With r²SCAN, we obtain for Mn substituting for Al at the NiAl(110)/Ta-terminated WC-type TaN(0001) coincidence interface (preferred site, area per solute 1.51 nm², surface cell ratio 13:20, relative rotation 16.1°, residual TaN strain 1.5% / -0.6%) (remark: an idealized interface, with no sites tried inside the TaN) a nearest Ni neighbor distance of the Mn solute of 2.47 Å, a nearest Al neighbor distance of the Mn solute of 2.51 Å, a nearest Ta neighbor distance of the Mn solute of 2.58 Å, a Bader charge of solute Mn of 0.22 e, a Hirshfeld magnetic moment of the manganese solute of 3.35 Bohr magnetons and an atomic volume of the Mn solute (Voronoi) of 13.3 Å^3.